Computed values

Formula	Space group	Theory	Unit cell dimension a [Å]	Unit-cell parameter c [Å]	observed
SrCu<sub>2</sub>O<sub>2</sub>	#141	r2SCAN	5.458	9.803	a = 5.48 Å (single crystal, X-ray diffraction)